With r2SCAN+rVV10, we obtain for EtOH adsorbed on hydroxylated bixbyite In2O3(111), with 3.4 bridging OH per nm² (coverage 0.56 per nm², intact) a shortest adsorbate–surface O–In distance of 2.26 Å, a H-bond distance (shortest), adsorbate O-H donor, H···O acceptor of 1.54 Å, a largest-magnitude change in O-H bond length on adsorption (signed) of 0.059 Å and a largest-magnitude change in C-O bond length on adsorption (signed) of 0.012 Å.